Computed values

formula; space group; theory; cell volume per atom [A^3/atom]
Sr2NiPuO6; P21/c; r2SCAN+U; 13
KSrBeCl5; C2/c; r2SCAN+rVV10; 29
SrTiNbIr2; I-4m2; r2SCAN; 21
Nb6NiAs2; P-62m; r2SCAN; 17